When a (001) film of Na3PS4 (about 14 Å thick (on the ordered crystal's own axes), with Te for the outermost S) is calculated with GGA-PBEsol, the average nearest-neighbor distance is 2.396 Å, the thickness d from the bottommost to the topmost atom is 13.72 Å and the separation between a replacement atom and the closest atom in the rest of the thin film is 2.459 Å. When a Mn2SiGe(100) slab in P21 (9.1 Å film) is calculated with GGA-PBEsol, the average nearest-neighbor distance is 2.353 Å, the height difference between the highest and lowest nuclei in the film is 7.878 Å and the shortest interatomic distance is 2.308 Å. When a (110) thin film of Si2N2O (about 9 Å thick, with As for the outermost N) is calculated with GGA-PBEsol, the average nearest-neighbor distance is 1.729 Å, the thickness d from the bottommost to the topmost atom is 9.552 Å and the separation between a replacement atom and the closest atom in the rest of the thin film is 2.328 Å. When a sheet of CaNiPI in R3m (1 layer) is calculated with PBE+D3(BJ), the average nearest-neighbor distance is 2.627 Å, the thickness d from the bottommost to the topmost atom is 4.178 Å and the length of lattice vector a is 3.857 Å.